Computed values

HSE06+SOC predicts that hole carriers in ZnBaOS [Cmcm, orthorhombic] has a thermopower S with 1e+18 carriers/cm³ at 900 K of 645 μV K⁻¹, a thermopower S with 1e+19 carriers/cm³ at 900 K of 448 μV K⁻¹, a thermopower S with 1e+20 carriers/cm³ at 900 K of 256 μV K⁻¹ and a thermopower S with 1e+21 carriers/cm³ at 900 K of 113 μV K⁻¹.
r²SCAN gives Fe2Sr2LiN3 [C2/c, monoclinic] a c_V(298 K) of 0.481 kJ/(kg K).
HSE06+SOC gives mobile electrons in ZnAg2SiTe4 [I-42m, tetragonal] a (PF/τ)_max (300 K, abs(S) ≥ 100 μV/K) of 4.4 ×10¹⁰ W/(m K² s), a (PF/τ)_max (600 K, abs(S) ≥ 100 μV/K) of 14 ×10¹⁰ W/(m K² s) and a (PF/τ)_max (900 K, abs(S) ≥ 100 μV/K) of 29 ×10¹⁰ W/(m K² s).
r²SCAN predicts that Ni2SrP2 [I4/mmm, tetragonal] has a first moment of the normalized strontium partial phonon density of states of 113 cm-1, a first moment of the normalized nickel partial phonon density of states of 168 cm-1 and a first moment of the normalized phosphorus partial phonon density of states of 272 cm-1.